Simulation summary

Q: What does DD-r²SCAN give for Ge substituting for N (GeN) in AlN (spin-polarized, total moment 1 μB at charge state 0 and 0 μB at charge state -1) (remark: such values missed their lab check)?
A: The vertical transition energy for radiative electron capture, initial charge state 0 is 2.43 eV, the vertical absorption energy for exciting an electron from the defect at charge -1 to the conduction band is 3.90 eV, the vertical photoluminescence energy for hole capture at charge -1 is 2.75 eV and the vertical optical transition energy for hole ionization at q = 0 is 4.22 eV.

Task: estimate the DD-r²SCAN result for a Ti interstitial (Ti_i) in monoclinic HfO2 (P2_1/c) (spin-polarized, total moment 1 μB at charge state -1 and 0 μB at charge state -2) (remark: the host also self-traps holes; such values missed their lab check).
Answer: vertical photoluminescence energy for hole capture at charge -2 5.37 eV

Q: What does hybrid DFT (HSE06) give for a vacancy of Ga next to a vacancy of O in InGaZnO4 (P2/m) (with its cations ordered, on the O site with 2 Ga + 2 Zn neighbours at a mean 1.99 Å, net spin 1 μB at charge 0 and 0 μB at charge -1) (remark: such energies were too low in their lab check)?
A: The vertical transition energy for radiative electron capture, initial charge state 0 is 0.69 eV, the vertical absorption energy for exciting an electron from the defect at charge -1 to the conduction band is 2.68 eV, the vertical photoluminescence energy for hole capture at charge -1 is 0.34 eV and the vertical optical transition energy for hole ionization at q = 0 is 2.33 eV.

Task: estimate the DD-r²SCAN result for Rh substituting for Si (RhSi) in 4H-SiC (at the h site of Si, total magnetic moment 1 μ_B for q = 0 and 2 μ_B for q = -1) (remark: such values missed their lab check).
Answer: vertical transition energy for radiative electron capture, initial charge state 0 0.90 eV, vertical absorption energy for exciting an electron from the defect at charge -1 to the conduction band 1.54 eV, vertical photoluminescence energy for hole capture at charge -1 1.96 eV and vertical optical transition energy for hole ionization at q = 0 2.60 eV

Q: What does HISS give for Tc substituting for Si (TcSi) in zinc blende Si0.5Ge0.5 (ordered compound, not a random alloy, M_tot(q = +1) = 2 μB, M_tot(q = 0) = 1 μB) (remark: such values missed their lab check)?
A: The vertical transition energy for radiative electron capture, initial charge state +1 is 1.01 eV, the vertical absorption energy for exciting an electron from the defect at charge 0 to the conduction band is 1.18 eV, the vertical photoluminescence energy for hole capture at charge 0 is 0.17 eV and the vertical optical transition energy for hole ionization at q = +1 is 0.34 eV.

Q: What does HISS give for Si substituting for N (SiN) in GaN (N↑ − N↓ equivalent to 1 μB at q = +4 and 0 μB at q = +3, higher-lying local minimum at q = +4) (remark: it has rearranged away from the named sites; one charge is never the lowest (negative U); the same atoms are lower as another defect; an unsure charge correction; such values missed their lab check)?
A: The vertical transition energy for radiative electron capture, initial charge state +4 is 2.31 eV, the vertical absorption energy for exciting an electron from the defect at charge +3 to the conduction band is 3.74 eV, the vertical photoluminescence energy for hole capture at charge +3 is 0.32 eV and the vertical optical transition energy for hole ionization at q = +4 is 1.75 eV.

Q: What does DD-r²SCAN give for N substituting for O (NO) in beta-Ga2O3 (C2/m) (O site with Ga coordination number 3 and average bond distance 1.91 Å, supercell moment 1 μB for charge +4, 0 μB for charge +3) (remark: it has rearranged away from the named sites; the same atoms are lower as another defect; one charge is never the lowest (negative U); the spin is unsure; such values missed their lab check)?
A: The vertical transition energy for radiative electron capture, initial charge state +4 is 1.93 eV and the vertical absorption energy for exciting an electron from the defect at charge +3 to the conduction band is 5.53 eV.

Task: estimate the DD-r²SCAN result for Br substituting for O (BrO) in sapphire (Al2O3) (N↑ − N↓ equivalent to 1 μB at q = +2 and 0 μB at q = +1, higher-lying local minimum at q = +2) (remark: one charge is never the lowest (negative U); such values missed their lab check).
Answer: vertical transition energy for radiative electron capture, initial charge state +2 6.46 eV and vertical optical transition energy for hole ionization at q = +2 3.69 eV

Q: What does DFT (r2SCAN) give for Hf substituting for Si (HfSi) in beta-Si3N4 (P6_3/m) (spin-polarized, total moment 0 μB at charge state 0 and 1 μB at charge state -1) (remark: such energies were too low in their lab check)?
A: The vertical transition energy for radiative electron capture, initial charge state 0 is 0.06 eV, the vertical absorption energy for exciting an electron from the defect at charge -1 to the conduction band is 2.04 eV, the vertical photoluminescence energy for hole capture at charge -1 is 2.95 eV and the vertical optical transition energy for hole ionization at q = 0 is 4.93 eV.

Task: estimate the DD-r²SCAN result for substitutional Sc (ScSi) in Si (N↑ − N↓ equivalent to 0 μB at q = +1 and 1 μB at q = 0, higher-lying local minimum at q = +1) (remark: one charge would lose its carrier to a band; such values missed their lab check).
Answer: vertical transition energy for radiative electron capture, initial charge state +1 0.98 eV and vertical optical transition energy for hole ionization at q = +1 0.17 eV

Task: estimate the DD-r²SCAN result for Si substituting for Zr (SiZr) in baddeleyite (ZrO2) (spin-polarized, total moment 1 μB at charge state -1 and 0 μB at charge state -2) (remark: a lower electronic state was found; the host also self-traps holes; such values missed their lab check).
Answer: vertical photoluminescence energy for hole capture at charge -2 4.24 eV

Task: estimate the HISS result for substitutional Cu (CuGe) in Ge (spin-polarized, total moment 1 μB at charge state -2 and 0 μB at charge state -3) (remark: such values missed their lab check).
Answer: vertical transition energy for radiative electron capture, initial charge state -2 0.22 eV, vertical absorption energy for exciting an electron from the defect at charge -3 to the conduction band 0.43 eV, vertical photoluminescence energy for hole capture at charge -3 0.63 eV and vertical optical transition energy for hole ionization at q = -2 0.85 eV

Q: What does hybrid DFT (HSE06) give for a H interstitial (H_i) in ordered Hf0.5Zr0.5O2 (Pc) (spin-polarized, total moment 1 μB at charge state 0 and 0 μB at charge state -1) (remark: one charge is never the lowest (negative U); a lower electronic state was found; the host also self-traps holes; such energies were too low in their lab check)?
A: The vertical photoluminescence energy for hole capture at charge -1 is 0.71 eV.

Task: estimate the DFT (r2SCAN) result for a H interstitial (H_i) in hafnon (HfSiO4) (spin-polarized, total moment 1 μB at charge state 0 and 0 μB at charge state -1) (remark: one charge is never the lowest (negative U); such energies were too low in their lab check).
Answer: vertical transition energy for radiative electron capture, initial charge state 0 0.97 eV, vertical absorption energy for exciting an electron from the defect at charge -1 to the conduction band 5.17 eV, vertical photoluminescence energy for hole capture at charge -1 0.82 eV and vertical optical transition energy for hole ionization at q = 0 5.02 eV

Task: estimate the DD-r²SCAN result for the Si vacancy (VSi) in alpha-quartz SiO2 (N↑ − N↓ equivalent to 0 μB at q = 0 and 1 μB at q = -1, higher-lying local minimum at q = 0) (remark: may be a broken-symmetry spin state; one charge is never the lowest (negative U); such values missed their lab check).
Answer: vertical transition energy for radiative electron capture, initial charge state 0 3.65 eV, vertical absorption energy for exciting an electron from the defect at charge -1 to the conduction band 7.93 eV, vertical photoluminescence energy for hole capture at charge -1 2.65 eV and vertical optical transition energy for hole ionization at q = 0 6.93 eV